Simulation summary

At the r2SCAN level, trigonal IrSr6O (P-31m) (on the lattice of Ba6IrO) (remark: doubtful: the average over energy may be far from the value at the Fermi level itself, and can even change the other way) shows a density of states within about 0.2 eV of the Fermi level of 0.662 states/eV per atom. According to PBEsol, monoclinic GaWP (C2) (remark: doubtful: it relaxed to a cell whose proportions differ from the given one's by over 8%) has a density of states within about 0.2 eV of the Fermi level of 0.266 states/eV per atom. According to PET-MAD-S 1.6 (machine-learned potential), monoclinic Sn3HgPb2S6 (C2/m) (remark: without LO-TO splitting) has a highest zone-center phonon frequency of 307 cm⁻¹. According to PBEsol, rhombohedral BiCsTe2 (R3m) has a volume of 39.7 Å³ per atom. At the SevenNet-l3i5 (machine-learned potential) level, orthorhombic AgNaO2 (Cmcm) shows a volume of 15.9 Å³ per atom. According to vdW-DF, rhombohedral Ga5As2Sb3 (R3m) (+1.5% biaxial strain in the (0001) plane, other dimensions held) has a density of states within about 0.2 eV of the Fermi level of 0.063 states/eV per atom, an energy relative to the unstrained cell of 4.198 meV/atom and a mean in-plane stress, positive in tension of 1.431 GPa. At the PBEsol level, orthorhombic Fe3Re13 (Amm2) (on the lattice of Mn13Fe3) shows a calculated band gap of 0.00 eV. At the PET-MAD-S 1.6 (machine-learned potential) level, tetragonal YNbO4 (I41/a) (-1% biaxial strain in the (001) plane) shows an energy relative to the unstrained cell of 2.572 meV/atom and a mean in-plane stress, positive in tension of -3.381 GPa.